Simulation summary

* Li2GdTmF8 (I-4): r²SCAN energy of the next same-spin conduction band above the lowest conduction band 0.00 eV, exchange splitting between the conduction band minima of the two spin channels 1.77 eV, hole mass 21 m_e, valence band DOS mass 15 m_e, NV (300 K) 1.5e+21 cm⁻³, splitting between the top valence band and the next same-spin band 0.04 eV
* BaCaFeF7 (P2/c): r2SCAN+U energy of the next same-spin conduction band above the lowest conduction band 0.00 eV, hole mass 16 m_e, valence band DOS mass 13 m_e, NV (300 K) 1.1e+21 cm⁻³, splitting between the top valence band and the next same-spin band 0.00 eV